Computed values

| formula | space group | case | theory | remark | result |
|---|---|---|---|---|---|
| Co4Al3Si | R3 | - | PBEsol | - | density of states within about 0.2 eV of the Fermi level 0.827 states/eV per atom; largest spin moment on one atom 0.000 μB; spin polarisation near the Fermi level 0.77 % |
| VSSe | P-6m2 | on the lattice of MoSSe | PBE+D3(BJ) | - | net moment 0.27 μB per atom |
| Pb2TiBeSr | P4/nmm, tetragonal | +0.75% biaxial strain in the (001) plane | PBE | doubtful | lattice constant a 4.651 Å; lattice constant c 11.65 Å; shortest distance from Pb to its first shell of neighbours 2.555 Å; longest distance from Pb to its first shell of neighbours 2.747 Å; strain normal to the (001) plane 0.380 % |
| CdSeMoO6 | - | freestanding sheet | HSE06@PBE | - | theoretical band gap 5.07 eV |